Calculated properties

According to DFT-PBEsol, anti-Th3P4-type Bi3La4 has a density of electronic states g(E) within roughly 0.4 eV on either side of the Fermi level of 0.974 states/eV per atom.